Within r2SCAN+rVV10, vacancy-compensated Sc-doped Pca2₁ Hf₀.₅Zr₀.₅O₂, Sc on 6.25% of cation sites and vacancies on 1.56% of O sites ((001) film at -1% biaxial strain, one quasi-random Hf15Zr15Sc2O63 cell) is found to have an average Born effective charge of Sc of 3.93 e, an average Born effective charge of Hf of 5.22 e, an average Born effective charge of Zr of 5.31 e and an average Born effective charge of O of -2.63 e.